Simulation summary

We ran r2SCAN meta-GGA on Al$_{2}$Ag$_{3}$La (No. 191) and found that its La 5d partial density of states at the Fermi level per eV per La atom is 1.17, its La 4f partial density of states at the Fermi level per eV per La atom is 0.078, its Ag 4d partial density of states at the Fermi level per eV per Ag atom is 0.064 and its Al 3p partial density of states at the Fermi level per eV per Al atom is 0.52.
We ran r2SCAN meta-GGA on Al$_{3}$Sr$_{3}$N$_{5}$ (No. 2) and found that its bandgap pressure coefficient α$_{P}$ is 47.4 meV/GPa, its calculated hydrostatic deformation potential of the gap (dE_g/dlnV) is -5.31 eV, its calculated volume deformation potential of the minimum direct band gap is -5.73 eV and its bulk modulus is 112 GPa.